DFT results

We ran rev-vdW-DF2 on Ru(dmbd)(CO)3 adsorbed on Ru(0001) precovered with 1.3 dmbd per nm² (1.59 nm² cell, dmbd: 2,3-dimethylbutadiene) (remark: a ligand is bound by another atom than usual) and found that its shortest bond from adsorbate Ru to surface Ru is 2.63 Å, its shortest C–Ru bond length between adsorbate and surface is 2.03 Å, its shortest O–Ru bond length between adsorbate and surface is 2.27 Å, its length of the longest Ru-C bond within the adsorbed species is 2.29 Å, its longest intra-adsorbate C-C bond length is 1.51 Å and its r(Ru–O) within the adsorbate is 2.33 Å.